{"compound": "freestanding Hf₀.₅Zr₀.₅O₂ membrane with (110) faces and 6 cation layers, derived from the tetragonal P42/nmc polymorph", "system": "indexed with a = 3.6 Å, b = 3.6 Å, c = 5.2 Å, alternating Hf/Zr layers, coverage of 2 NH₃ per 26 Å² surface cell on each side", "method": "PBEsol on r2SCAN+rVV10 geometries", "remark": "not checked against measurements; the bare film is only metastable; it may have no barrier to the lower form; only metastable", "binding energy per adsorbed NH₃ relative to the pristine film (negative for favorable binding) [eV]": -0.875}